Computed values

According to r2SCAN+rVV10, fluorine in an interstitial position in orthorhombic Ta4BTe8 in Pbam has an interstitial fluorine binding energy of 2.28 eV, a relaxation volume Ω_rel of an interstitial fluorine atom of 2.3 Å3 and a net cell magnetic moment change ΔM for one added F atom of 0.00 Bohr magnetons.

According to r2SCAN+rVV10, the (111) surface of SbTe5 in P2/m has a surface energy σ of 0.30 J/m2.